First-principles data

[AM05] Al₃ZnCo₄ (space group P4/mmm): density of states within about 0.2 eV of the Fermi energy = 0.333 states/eV per atom
[HSE06 hybrid DFT] Pd₂YGe₂ (space group P4/nmm): computed E_gap = 0.00 eV